Computed values

formula & case & method & work function with the adsorbate [eV] \\
\hline
bare Ru(0001) & intact adsorbed CF, coverage 0.99 per nm² & r2SCAN on r2SCAN+rVV10 geometries & 5.23 \\